Calculated properties

According to r²SCAN+D3(BJ), Si₂CO₆ (No. 21) (remark: doubtful: it includes the strain energy of another functional's geometry) has a ΔEf of -2.28 eV atom⁻¹. According to revTPSS, ordered Ba₀.₅Sr₀.₅ZrO₃ (No. 25) (remark: doubtful: it includes the strain energy of another functional's geometry) has a ΔEf of -3.30 eV atom⁻¹. According to PET-MAD-S 1.6 (machine-learned potential), Y₃ScP₄ (No. 221) has a ΔEf of -1.81 eV atom⁻¹. At the PET-OMAD-S (machine-learned potential) level, ordered Zr₀.₇₅Ti₀.₂₅N (No. 74) shows a ΔEf of -1.93 eV atom⁻¹. At the r2SCAN meta-GGA level, SnMoO5 (Amm2) (remark: doubtful: it includes the strain energy of another functional's geometry) shows a ΔEf of -1.78 eV atom⁻¹. At the DFT (PBE) level, BaSrHfNbO₆ (No. 216) shows a ΔEf of -3.10 eV atom⁻¹. At the r²SCAN+D3(BJ) level, Sc₃SbTe₆ (No. 160) shows a ΔEf of -1.08 eV atom⁻¹. According to DFT (PBE), Nd3NiGa10 (Pmmm) has a ΔEf of -0.56 eV atom⁻¹. At the r2SCAN meta-GGA level, Li₂CoTiO₄ (No. 2) (remark: doubtful: it includes the strain energy of another functional's geometry) shows a ΔEf of -2.39 eV atom⁻¹. According to DFT (PBE), ordered In₀.₅Ga₀.₅Bi (No. 156) has a ΔEf of 0.04 eV atom⁻¹. At the PBE+D3(BJ) level, PtMoS₂Te₂ (No. 156) shows a ΔEf of -0.26 eV atom⁻¹. At the DFT (PBE) level, ordered Ta₀.₅Nb₀.₅Co₃ (No. 187) (remark: doubtful: it includes the strain energy of another functional's geometry) shows a ΔEf of -0.16 eV atom⁻¹.